First-principles data

| formula | space group | functional | magnetic moment per atom [Bohr magnetons per atom] |
|---|---|---|---|
| CuMn2O3 | Cm | r²SCAN+U | 0.00 |